| Formula | System | Method | Remark | C_Q(¹⁷O) [MHz] | Asymmetry parameter η of the electric field gradient tensor |
|---|---|---|---|---|---|
| a-InGaZnO₄ (cooling rate 270 K/ps) | O atom (bonded to 2 In and 2 Ga; 3.20 Å from the defect) at interstitial H (charge -1; as H on metal; nearest metals In at 1.8 Å, In at 2.8 Å, Zn at 3.1 Å, Ga at 3.1 Å and Zn at 3.3 Å) | DFT-r2SCAN | such values missed their lab check; a learned potential made the glass; usually not the lowest form at this charge | 3.25 | 0.87 |